## hexagonal NbPdS2 in P-6m2
AM05 results
electronic density of states near the Fermi level (within about 0.2 eV): 0.500 states/eV per atom
Fermi velocity averaged over the Fermi surface: 3.506 10⁵ m/s